{"compound": "Sc₄Ru₇Ge₆", "space_group": "Im-3m, #229", "method": "DFT (LDA)", "G [GPa]": 90, "Young's modulus of elasticity [GPa]": 234}